crystal & space group & case & theory & remark & formation energy [eV/atom] \\
\hline
C6H21GaN3P & Cc, monoclinic & - & PET-OMAD-S+D3(BJ) (machine-learned potential) & - & -0.15 \\
B2ClBr5 & Pm, monoclinic & - & PET-MAD-S 1.6+D3(BJ) (machine-learned potential) & - & -0.85 \\
SnAl2GaRhSc3Ge & Imm2, orthorhombic & - & r²SCAN+rVV10 & doubtful: it includes the strain energy of another functional's geometry & -0.83 \\
SrBa3Au4 & P3m1 & - & hybrid DFT (HSE06) & - & -0.61 \\
TiMoNi4Ag2 & P-4m2 & - & DFT-PBEsol & - & 0.22 \\
In2Fe3Ti & P4/mmm, tetragonal & - & DFT-PBEsol & - & 0.02 \\
Cd3Zn2S3Se2 & R3m, rhombohedral & - & DFT (r2SCAN) & - & -0.79 \\
AlIn3As4 & Cm, monoclinic & P1 configuration, 46% heteroatomic pairs & MACE-MPA-0 (machine-learned potential) & - & -0.30 \\
WMnLaO6 & Cc, monoclinic & - & PBE+U & - & -2.71 \\
MnCdO3 & I4/mcm, tetragonal & - & DFT-PBEsol & not the ground state & -1.42 \\
Ta2HfSiC3 & R3m, rhombohedral & - & SevenNet-l3i5 (machine-learned potential) & - & -0.45 \\
CuLa2LiO2S2 & P-4m2, tetragonal & - & DFT-PBEsol & - & -2.35 \\
HfSc2Ba3O9 & P-3m1, trigonal & - & vdW-DF-cx & - & -3.43 \\
NiCu2SrF8 & P2/m, monoclinic & - & DFT-PBEsol & not the ground state & -2.05 \\
TiRu2Ni & P4/mmm & - & BEEF-vdW & - & -0.30 \\
IrTi4Al5 & P4/mmm & - & r²SCAN+SOC & - & -0.55 \\